Calculated properties

We ran DFT-r2SCAN on a random solid solution of SrHf$_{x}$Sn$_{1-x}$O$_{3}$ (x = 0.375) (space group I4/mcm, tetragonal) (remark: The cell didn't keep the structure that is given, since the atoms of one kind of site moved 0.32 Å together, so its values are those of a distorted form) and found that its V/N is 13 Å³ per atom.

When the (Y$_{Hf}$ + H$_{i}$) complex in monoclinic HfO$_{2}$ is calculated with DFT-HSE06, the E$_{bind}$ (E$_{F}$ = E$_{v}$ + E$_{g}$/2, isolated defects minus complex) is 0.40 eV, the E$_{bind}$ (n-type limit, E$_{F}$ = E$_{c}$, isolated defects minus complex) is -0.08 eV and the E$_{bind}$ (neutral pair from neutral constituents, isolated defects minus complex) is 5.37 eV.